DFT results

At the HISS level, a near-interface V_O–S complex for HfO<sub>2</sub>/SiO<sub>2</sub> on Si(001) (a-SiO<sub>2</sub>, 0.1 Å from interface 1 = upper Si(001) surface in contact with SiO<sub>2</sub>) (remark: one site in one model; includes a wider rearrangement of the stack; not checked against measurements) shows a passivation reaction energy (negative if exothermic) exchanging atoms with orthorhombic S8 (Fermi level at mid-gap of Si) of -1.08 eV and a reaction energy for defect + H<sub>2</sub>S → passivated defect + H<sub>2</sub> (negative if exothermic), Fermi level at midgap of Si of -0.59 eV.